Computed values

Fe3O4 in Imma by PBE+U -> largest atomic moment 3.87 μB, magnetisation 0.60 T, lead of parallel spins over the best other order -242 meV per magnetic atom [lab value: Fe3O4 (Fd-3m): ordered moment = 4 μB (powder, for Fe, 298 K, A (tetrahedral) site, room temperature uncertain); Fe3O4 (spinel, Fd-3m): saturation magnetisation = 0.6 T (298 K)]
Ga3Ti2 in No. 83 by r2SCAN meta-GGA -> formation energy -0.51 eV per atom
Hf2O6RaSr in No. 44 by r2SCAN meta-GGA -> net magnetic moment 0.00 μB per atom
CrH7Li2 in No. 139 by r2SCAN meta-GGA -> volume 6.8 Å³ per atom
BeGd2O4 in No. 62 by r2SCAN meta-GGA -> formation energy -3.48 eV per atom
AgCaF5 in No. 15, no spin by r2SCAN meta-GGA -> theoretical least direct gap 2.06 eV
Lu2O6SrZr in No. 146 by r2SCAN meta-GGA -> net magnetic moment 0.00 μB per atom
Cs3IO in No. 194 by GGA-PBE -> net magnetic moment 0.00 μB per atom